Task: estimate the r2SCAN result for a Zn-for-Ga substitution neighboring a P monovacancy in zinc blende GaP [F-43m, no. 216] (charge +2, atom: P with 1 Zn at 2.29 Å and 3 Ga at 2.34 to 2.37 Å, 2.3 Å from the defect).
Answer: ground-state q_Bader(P) -0.81 e and change in P Bader charge relative to the perfect crystal -0.01 e